| Crystal | Case | Method | Remark | Result |
|---|---|---|---|---|
| a Ge dangling bond (backed by three Ge) near the interface of SiO2 on Ge(001) | 1.1 Å into the Ge from interface 2, total charge 0, reaction: Ge• + H2O → Ge-OH + H | RPBE | one path at one site in one model; the released atom ends up bonded, not free; not checked against measurements | E$_{IS}$ relative to neutral DB + H$_{2}$O(g) -0.18 eV; E$_{FS}$ − E(DB⁰) − E(H$_{2}$O, gas) 1.22 eV |
| Ge dangling bond backed by two Si and one Ge near the interface of SiO$_{2}$ on relaxed Si$_{0.25}$Ge$_{0.75}$(001) | 0.9 Å into the Si0.25Ge0.75 from interface 1, total charge 0, reaction: Ge• + H2O → Ge-OH + H | r2SCAN+rVV10 | one path at one site in one model; the released atom ends up bonded, not free; not checked against measurements | E$_{IS}$ relative to neutral DB + H$_{2}$O(g) -0.39 eV; ΔE$_{TS}$ vs. DB⁰ + H$_{2}$O(g) 0.59 eV |
| Ge dangling bond backed by two Si and one Ge near the interface of SiO$_{2}$ on relaxed Si$_{0.5}$Ge$_{0.5}$(001) | 0.5 Å into the Si0.5Ge0.5 from interface 2, total charge 0, reaction: Ge• + H2O → Ge-OH + H | HSE | one path at one site in one model; the released atom ends up bonded, not free; not checked against measurements | E$_{IS}$ relative to neutral DB + H$_{2}$O(g) 0.00 eV; ΔE$_{TS}$ vs. DB⁰ + H$_{2}$O(g) 1.27 eV; E$_{FS}$ − E(DB⁰) − E(H$_{2}$O, gas) 0.38 eV |
| Si3≡Si• dangling bond near the HfSiO$_{4}$/Si(001) interface | 0.5 Å into the Si from interface 2, the lower (001) face of Si against HfSiO4, total charge 0, reaction: Si• + H2O → Si-OH + H | r2SCAN+rVV10 | one path at one site in one model; the released atom ends up bonded, not free; an end point may not be fully relaxed; the path dips below its start; not checked against measurements | E$_{IS}$ relative to neutral DB + H$_{2}$O(g) -0.44 eV |